We ran r2SCAN meta-GGA on Zn substituting for W in tetragonal WO3 in P4/ncc (1 in 8) (remark: doubtful) and found that its substitutional energy is 11.38 eV. When K substituting for Rb in Rb2Pt3Se4 in Fmmm (1 in 8) is calculated with r2SCAN+SOC, the substitutional energy is 0.15 eV. When a P-on-Te substitution (site 3 of 3) in Sr2GeTe4 in Ama2, #40 (1/16 substitution) is calculated with r2SCAN+SOC (remark: doubtful: it includes the strain energy of another functional's geometry), the substitutional energy is 1.96 eV. We ran r2SCAN+rVV10 on Y substituting for Mg in MgVO2 in C2/m (1 in 8) and found that its substitutional energy is 1.46 eV. When an Al-on-Ga substitution in W3Ga in Pm-3n, #223 (1/8 substitution) is calculated with SevenNet-0 (machine-learned potential), the substitutional energy is -0.50 eV. When a Sr-on-La substitution in La2AuIn8 in P4/mmm, #123 (1/8 substitution) is calculated with r2SCAN meta-GGA, the substitutional energy is 0.80 eV. We ran WC on a Li-on-Hg substitution in HgGa2Se3Te in P1, #1 (1/5 substitution) (remark: doubtful: it includes the strain energy of another functional's geometry) and found that its substitutional energy is -0.69 eV. When In substituting for Ga in V4GaC2 in Cmcm (1 in 6) is calculated with DFT-LDA (remark: doubtful: it includes the strain energy of another functional's geometry), the substitutional energy is 1.60 eV. We ran SevenNet-0 (machine-learned potential) on an Er-on-Bi substitution in Bi2Si3O9 in P6_3/m, #176 (1/4 substitution) and found that its substitutional energy is -5.75 eV. When Pb substituting for Ti in Ti3Ni4 in R-3 (1 in 12) is calculated with r2SCAN+SOC (remark: doubtful: it includes the strain energy of another functional's geometry), the substitutional energy is 1.29 eV. When an In-on-Si substitution in La2Ni2GeSi in P4mm, #99 (1/4 substitution) is calculated with r2SCAN-L (remark: doubtful: it includes the strain energy of another functional's geometry), the substitutional energy is 0.75 eV. When a Zr-on-Ti substitution (next to 8 Mn) in Ti4Mn3Fe in P4/mmm, #123 (1/16 substitution) is calculated with DFT (PBEsol), the substitutional energy is 0.77 eV. We ran DFT (PBEsol) on a Si-on-C substitution in Ti6CSb2 in P-62m, #189 (1/6 substitution) and found that its substitutional energy is -0.99 eV. We ran HSE06 hybrid DFT on Mo substituting for V in γ-VH2 in Fm-3m (1 in 16) (remark: doubtful: it includes the strain energy of another functional's geometry) and found that its substitutional energy is 1.03 eV. We ran AM05 on a Rh-on-Nb substitution in A15 triniobium aluminide in Pm-3n, #223 (1/24 substitution) (remark: doubtful: it includes the strain energy of another functional's geometry) and found that its substitutional energy is -1.15 eV. We ran r2SCAN meta-GGA on a Ti-on-Hg substitution in mercury oxide (HgO) in P3_221, #154 (1/12 substitution) (remark: doubtful: it includes the strain energy of another functional's geometry) and found that its substitutional energy is -6.50 eV.